HSE06@PBE gives ordered Cd0.5Zn0.5S [R3m] a computed band gap of 2.38 eV.
GGA-PBE predicts that Mg5ZnO6 [C2/m] (-3% biaxial strain in the (001) plane) has a longest distance from Mg to its first shell of neighbours of 2.117 Å and a strain normal to the (001) plane of 1.558 %.